Calculated properties

Ti6Cd2Cu (Fmmm), uniaxial strain ∥ [010]: +2.25% / hybrid DFT (HSE06) / theoretical E_g 0.00 eV
CGe8Si3 (P3m1) / DFT (PBEsol) / V/N 20.1 A^3/atom
Pb2SnS2Te (P-3m1), ε = +2.4% along [0001], all other strain components zero / hybrid DFT (HSE06) / theoretical minimum direct band gap 0.659 eV / strain energy 3.657 meV/atom / uniaxial stress (+ tensile, − compressive) 1.775 GPa
LuCoIrGe2 (I-4m2), (001) plane strained biaxially by -0.75% / hybrid DFT (HSE06) (remark: without LO-TO splitting) / maximum zone-center phonon frequency (no LO-TO splitting) 306 cm⁻¹